DFT results

MoRh2Cu (I4/mmm) by DFT-r2SCAN → average Bader volume of Mo 12.9 Å3, average Bader volume of Rh 15.2 Å3, average Bader volume of Cu 11.0 Å3
BaSrIr (P21/m) by r2SCAN+rVV10 → average Bader volume of Ba 48.0 Å3, average Bader volume of Sr 35.5 Å3, average Bader volume of Ir 36.3 Å3
rock-salt HoSe by DFT-r2SCAN → average Bader volume of Ho 16.7 Å3, average Bader volume of Se 29.6 Å3
K2Tl2Se2S (C2/m) by r2SCAN+rVV10 → average Bader volume of K 22.2 Å3, average Bader volume of Tl 31.3 Å3, average Bader volume of Se 39.2 Å3, average Bader volume of S 33.5 Å3
La4Sb2AsS (P2/m) by r2SCAN+rVV10 → average Bader volume of La 23.7 Å3, average Bader volume of Sb 42.5 Å3, average Bader volume of As 36.1 Å3, average Bader volume of S 31.7 Å3
Cu2HgSiTeS3 (Cm) by DFT-r2SCAN → average Bader volume of Cu 14.6 Å3, average Bader volume of Hg 24.9 Å3, average Bader volume of Si 8.4 Å3, average Bader volume of Te 32.7 Å3, average Bader volume of S 25.0 Å3
TlMnPaSe4 (P2_1/m) by r2SCAN+rVV10 → average Bader volume of Tl 31.1 Å3, average Bader volume of Mn 13.2 Å3, average Bader volume of Pa 20.4 Å3, average Bader volume of Se 31.1 Å3
AlBr3·6H2O (R-3c) by r2SCAN+rVV10 → average Bader volume of Al 3.1 Å3, average Bader volume of O 17.3 Å3, average Bader volume of H 2.0 Å3, average Bader volume of Br 42.0 Å3
FeZn2 (Cmcm) by DFT-r2SCAN → average Bader volume of Fe 12.4 Å3, average Bader volume of Zn 13.4 Å3
Ba5Ge2Bi (I4/mcm) by DFT-r2SCAN → average Bader volume of Ba 34.0 Å3, average Bader volume of Ge 42.5 Å3, average Bader volume of Bi 61.6 Å3
Ti2NbAs2 (P4/mbm) by DFT-r2SCAN → average Bader volume of Ti 10.8 Å3, average Bader volume of Nb 18.4 Å3, average Bader volume of As 20.6 Å3
RbCd(CO3)F (P-6c2) by DFT-r2SCAN → average Bader volume of Rb 24.3 Å3, average Bader volume of Cd 15.2 Å3, average Bader volume of C 3.5 Å3, average Bader volume of O 15.0 Å3, average Bader volume of F 16.7 Å3
HfZr5Zn4 (P4/mmm) by DFT-r2SCAN → average Bader volume of Hf 22.8 Å3, average Bader volume of Zr 18.1 Å3, average Bader volume of Zn 20.1 Å3
Rb6GeBr8 (R-3) by r2SCAN+rVV10 → average Bader volume of Rb 28.2 Å3, average Bader volume of Ge 18.1 Å3, average Bader volume of Br 41.9 Å3
Hf4BCS2 (P2/m) by DFT-r2SCAN → average Bader volume of Hf 12.6 Å3, average Bader volume of B 15.7 Å3, average Bader volume of C 14.8 Å3, average Bader volume of S 21.2 Å3
ZrRhP (P2_1/m) by DFT-r2SCAN → average Bader volume of Zr 12.9 Å3, average Bader volume of Rh 16.6 Å3, average Bader volume of P 16.5 Å3
Ti4Mn3Pt (Pmmm) by DFT-r2SCAN → average Bader volume of Ti 9.8 Å3, average Bader volume of Mn 16.4 Å3, average Bader volume of Pt 22.2 Å3
La4RhTe3 (P2/c) by r2SCAN+rVV10 → average Bader volume of La 24.3 Å3, average Bader volume of Rh 35.0 Å3, average Bader volume of Te 43.0 Å3
Ca2YBiO6 (R-3) by DFT-r2SCAN → average Bader volume of Ca 12.6 Å3, average Bader volume of Y 12.4 Å3, average Bader volume of Bi 12.3 Å3, average Bader volume of O 15.5 Å3
CuScSnSe3 (P2_1/m) by DFT-r2SCAN → average Bader volume of Cu 13.7 Å3, average Bader volume of Sc 10.9 Å3, average Bader volume of Sn 24.1 Å3, average Bader volume of Se 29.0 Å3
La3Ag2Al4 (C2/m) by DFT-r2SCAN → average Bader volume of La 23.9 Å3, average Bader volume of Ag 28.3 Å3, average Bader volume of Al 23.0 Å3
Ba2AgGa4Ge3 (P-4m2) by DFT-r2SCAN → average Bader volume of Ba 26.3 Å3, average Bader volume of Ag 23.5 Å3, average Bader volume of Ga 19.8 Å3, average Bader volume of Ge 24.8 Å3
Ca2AgP (P2_1/m) by DFT-r2SCAN → average Bader volume of Ca 14.6 Å3, average Bader volume of Ag 32.4 Å3, average Bader volume of P 34.5 Å3
La12Fe6In (Im-3) by DFT-r2SCAN → average Bader volume of La 29.3 Å3, average Bader volume of Fe 24.5 Å3, average Bader volume of In 46.0 Å3
La2Mg17 (P63/mmc) by DFT-r2SCAN → average Bader volume of La 30.9 Å3, average Bader volume of Mg 17.7 Å3
MnPt3Ga (C2/c) by DFT-r2SCAN → average Bader volume of Mn 9.7 Å3, average Bader volume of Pt 18.0 Å3, average Bader volume of Ga 10.7 Å3
CuCr2O7·2H2O (P2_1/c) by r2SCAN+U+rVV10 → average Bader volume of Cu 9.0 Å3, average Bader volume of Cr 7.2 Å3, average Bader volume of O 15.5 Å3, average Bader volume of H 1.7 Å3
BaHf2CuP4 (Cmcm) by DFT-r2SCAN → average Bader volume of Ba 24.7 Å3, average Bader volume of Hf 13.6 Å3, average Bader volume of Cu 12.5 Å3, average Bader volume of P 25.6 Å3
LaAgOSe (P4/nmm) by DFT-r2SCAN → average Bader volume of Ag 19.2 Å3, average Bader volume of La 19.8 Å3, average Bader volume of O 13.3 Å3, average Bader volume of Se 28.0 Å3
Cs2MnSnS4 (Fddd) by r2SCAN+rVV10 → average Bader volume of Cs 39.3 Å3, average Bader volume of Mn 14.2 Å3, average Bader volume of Sn 17.7 Å3, average Bader volume of S 36.5 Å3
Cs2TlAg2Br7 (I4/mmm) by r2SCAN+rVV10 → average Bader volume of Cs 38.7 Å3, average Bader volume of Tl 31.9 Å3, average Bader volume of Ag 16.8 Å3, average Bader volume of Br 35.0 Å3
Rb2LiPbI5 (Cmc2_1) by r2SCAN+rVV10 → average Bader volume of Rb 29.5 Å3, average Bader volume of Li 4.2 Å3, average Bader volume of Pb 27.1 Å3, average Bader volume of I 55.1 Å3